Computed values

gaseous MoCp2⁺, quartet, cation of: bis(cyclopentadienyl)molybdenum
functional: ωB97M-V//ωB97X-D3(BJ)
remark: the doublet is spin-contaminated, so the true gap may differ much
electronic energy of the S = 1/2 state relative to the S = 3/2 state: 0.59 eV

hydroxylated wurtzite ZnO(0001) (5.6 bridging OH/nm²), surface Zn atom (bonded to 3 O, and to N of the adsorbate; 1.1 Å below the adsorbate-free surface's top heavy atom) beside the adsorbed product of the step O-H* + Hf(NMe2)4 → O-Hf(NMe2)3* + HNMe2, coverage 0.92 per nm²
functional: r²SCAN ΔSCF on r²SCAN+rVV10 geometries
remark: its lab check passed, but had no case like this; the slab has an unscreened polarization field; the slab's own field lowers the top's lines by roughly 0.2 eV against the substrate's; the product may have lower forms
XPS chemical shift of Zn 2p3/2 from the substrate component: 0.17 eV
initial-state component of the Zn 2p3/2 binding energy shift with respect to the substrate line: 0.21 eV

gaseous ZnMe(CH2SiMe3), name: methyl(trimethylsilylmethyl)zinc
functional: binary-encounter-Bethe (BEB) theory on Hartree-Fock orbitals with an ωB97M-V threshold
remark: not checked against measurements
electron-impact total ionization cross section (TICS) at 70 eV: 20.5 Å²
electron-impact total ionization cross section (TICS) at 100 eV: 19.9 Å²
electron-impact total ionization cross section (TICS) at 200 eV: 15.8 Å²
electron-impact total ionization cross section (TICS) at 500 eV: 9.44 Å²
electron-impact total ionization cross section (TICS) at 1000 eV: 5.81 Å²

atomic O adsorbed on Ru(0001) precovered with 9.8 CO per nm², 1.02 nm² cell
functional: rev-vdW-DF2
Bader net charge Q_ads: -0.82 e
ΔΦ_ads: -0.06 eV
highest unscaled harmonic adsorbate frequency ω_max: 472 cm⁻¹

Si, zinc–aluminum defect pair (ZnSi–AlSi), charge 0, spin 1/2, about Cs symmetry, nucleus: Al with 3 Si at 2.40 to 2.41 Å and 1 Zn at 2.88 Å, part of the defect, 4.02 Å from the atom with the most spin
functional: PBEsol on HSE06 geometries
remark: the cell is far too small for this state
²⁷Al quadrupolar coupling constant: 25.0 MHz
Voronoi atomic spin population ρ: 0.015 electrons

amorphous Al2O3 with 7.2 OH/nm², reaction O-H* + MoO2Br2 → O-MoO2Br* + HBr at a full inhibitor layer of acetylacetone (enol) (bound by Hacac + OH* → C5H7O2* + H2O; 3.6 per nm²), less one molecule per cell,, 1.11 nm² cell
functional: HSE06-D3(BJ)//r²SCAN+rVV10
remark: not checked against measurements; an unconfirmed saddle; one patch of a glass that a learned potential made; the slab has a lower form
apparent activation energy relative to the separated reactants: -0.75 eV
E_a from the adsorbed state: 0.50 eV
inhibitor-induced shift in transition-state energy (inhibited minus uninhibited surface, each at its best site): 0.41 eV

reaction MoO2F2(g) + e⁻ → MoO2F⁺(g) + F⁻(g) + e⁻
functional: B2GP-PLYP-D3(BJ)//ωB97X-D3(BJ)
remark: not checked against measurements
thermodynamic threshold (T = 0 K): 11.64 eV

one H2O molecule on free-standing monolayer h-BN with a ten-atom hole (two fused rings) whose 8 rim atoms each carry one H, the relaxed defect's two sides differ, and one is called the upper
functional: HSE06-D3(BJ) on r²SCAN+rVV10 geometries
remark: r2SCAN+rVV10 missed its lab check on the few such cases measured; the molecule can also react with the sheet; partly strain, at r2SCAN+rVV10's lattice constant; only a gas that has settled in a well meets a barrier
energy at the top of the permeation barrier, measured from the gas-phase level: -0.169 eV